When As₂GeS₂Te₂ (Pmm2, No. 25) (fixed GeSb₂S₂Te₂ cell) is calculated with PBEsol, the theoretical band-gap energy is 0.0 eV.

When BrCrS (Pmmn, No. 59) is calculated with rev-vdW-DF2, the average volume per atom is 22 Å³/atom.

We ran PET-OMat-S (machine-learned potential) on Fe₂Ni₃Pt₂ (Cmmm, No. 65) and found that its average volume per atom is 12 Å³/atom.

When Ga2B2As3Sb (P3m1) (+2% biaxial strain in the (10-10) plane) is calculated with r2SCAN, the near-Fermi-level density of states (DOS, window half-width ≈ 0.2 eV) is 0.161 states/eV per atom, the strain energy is 8.340 meV per atom and the half-trace of the in-plane stress tensor (compression negative) is 3.526 GPa.

When Br₆Cs₂HgPd (I4/mmm, No. 139) (-1% [100] uniaxial strain) is calculated with PBEsol, the average volume per atom is 33 Å³/atom.

We ran r2SCAN on O₁₂Sn₃SrTi₄ (Amm2, No. 38) and found that its average volume per atom is 13 Å³/atom.

When Ca2Cd3Cu2 (C2/m) is calculated with PBEsol, the average volume per atom is 21 Å³/atom.

When AlEu₂Pd₂ (Fdd2, No. 43) is calculated with PBEsol, the formation enthalpy is -0.8 eV/atom.

When LiO₃Ru (R3c, No. 161) is calculated with MACE-MPA-0 (machine-learned potential), the G_VRH is 67.18 GPa, the isotropic Young's modulus in the Voigt–Reuss–Hill (VRH) scheme is 174.4 GPa, the elastic tensor component C11 is 244.6 GPa, the elastic tensor component C12 is 89.97 GPa, the elastic tensor component C13 is 109.8 GPa and the elastic tensor component C33 is 190.6 GPa.

When Co3PtCu4 (P2/m) (-0.8% biaxial strain in the (001) plane) is calculated with PBEsol, the near-Fermi-level density of states (DOS, window half-width ≈ 0.2 eV) is 0.970 states/eV per atom, the electron spin polarization in an energy window around EF is -63.11 %, the maximum local spin moment is 1.712 Bohr magnetons, the strain energy is 0.964 meV per atom and the half-trace of the in-plane stress tensor (compression negative) is -1.572 GPa.

When CaHf₃O₉Pb₂ (Cmmm, No. 65) (under 1.5 GPa) is calculated with r2SCAN (remark: doubtful), the directionally averaged hole effective mass (harmonic mean) is 1.655 m₀.

When In₂Rh (Fmmm, No. 69) is calculated with PBEsol (remark: doubtful: it relaxed to a cell whose proportions differ from the given one's by over 8%), the transverse sound velocity vt of the polycrystalline aggregate is 2.182 km s⁻¹ and the ΘD (elastic) is 264.8 K.

We ran PET-OMat-S (machine-learned potential) on Cu3As2O8 (P-1) (-2.25% uniaxial strain along [100], other dimensions held) (remark: not the ground state) and found that its strain energy is 2.575 meV per atom and its axial stress under uniaxial loading (tensile positive) is -2.851 GPa.

We ran PBEsol on Cu₁₅Ir (P6̄m2, No. 187) and found that its formation enthalpy is 0.0 eV/atom.

We ran PET-OMat-S (machine-learned potential) on CdSSe₄Zn₄ (I4̄m2, No. 119) and found that its elastic tensor component C44 is 33.25 GPa, its Hill-averaged Poisson ratio is 0.304, its longitudinal sound speed in the polycrystalline material is 4.203 km s⁻¹, its transverse sound velocity vt of the polycrystalline aggregate is 2.229 km s⁻¹ and its ΘD (elastic) is 256.9 K.

We ran HSE06 on CrHf2Pd (Fm-3m) and found that its near-Fermi-level density of states (DOS, window half-width ≈ 0.2 eV) is 0.358 states/eV per atom.

We ran rev-vdW-DF2 on BiS (P-3m1) and found that its average volume per atom is 27 Å³/atom.

We ran TPSS on BFe (Cmcm, No. 63) (+0.5% [010] uniaxial strain) (remark: doubtful) and found that its strain energy is 0.198 meV per atom and its axial stress under uniaxial loading (tensile positive) is 1.818 GPa.

When V3Mo3Si2 (R32) (+1.8% shear strain between [1-100] and [0001]) is calculated with PBEsol, the near-Fermi-level density of states (DOS, window half-width ≈ 0.2 eV) is 0.410 states/eV per atom, the strain energy is 1.936 meV per atom and the shearing stress is 2.594 GPa.

When Au2HgSiSSe3 (Cm) is calculated with r²SCAN-L (remark: doubtful), the average electron effective mass is 0.44 m₀.

We ran PBEsol on C₂Cr₂N₃V₃ (R3m, No. 160) and found that its formation enthalpy is -0.7 eV/atom.

When ordered RhAl₀.₆₂₅Ga₀.₃₇₅ (R3, No. 146) is calculated with r²SCAN+SOC (remark: doubtful: it includes the strain energy of another functional's geometry), the formation enthalpy is -0.9 eV/atom.

We ran OFR2 on Cl₆KNaSr₂ (R3, No. 146) (-2.4% equibiaxial strain in (101̄0), other strain components zero) and found that its theoretical smallest direct gap is 5.484 eV.

When Br₆MoRb (R3̄m, No. 166) is calculated with PBEsol, the near-Fermi-level density of states (DOS, window half-width ≈ 0.2 eV) is 0.649 states/eV per atom, the electron spin polarization in an energy window around EF is 99.20 % and the maximum local spin moment is 0.877 Bohr magnetons.

When Cu₄Ni₃ (R3m, No. 160) is calculated with r2SCAN (remark: doubtful), the average volume per atom is 11 Å³/atom.

When AgAl₂CuTe₄ (Aem2, No. 39) is calculated with LDA, the average volume per atom is 28 Å³/atom.

We ran PBEsol on CaCoIn (Pnma, No. 62) (remark: without LO-TO splitting) and found that its highest phonon wavenumber at q = 0 (without LO–TO splitting) is 207 cm^-1.

We ran MACE-MPA-0 (machine-learned potential) on C₄NNb₅ (R3̄m, No. 166) and found that its elastic tensor component C44 is 152.9 GPa, its Hill-averaged Poisson ratio is 0.314, its longitudinal sound speed in the polycrystalline material is 8.101 km s⁻¹, its transverse sound velocity vt of the polycrystalline aggregate is 4.216 km s⁻¹ and its ΘD (elastic) is 625.5 K.

We ran r2SCAN on Cr₃V₅ (P4/mmm, No. 123) (-1% [110] uniaxial strain) and found that its theoretical band-gap energy is 0.0 eV.

We ran LDA on HfZr3STe7 (P3m1) (at 6 GPa) and found that its near-Fermi-level density of states (DOS, window half-width ≈ 0.4 eV) is 0.341 states/eV per atom.

When ReSe₄Ti (Cmmm, No. 65) is calculated with OFR2, the formation enthalpy is -0.5 eV/atom.

We ran PBEsol+U+SOC on Lu4SnSiS2 (I-4m2) and found that its near-Fermi-level density of states (DOS, window half-width ≈ 0.2 eV) is 0.233 states/eV per atom.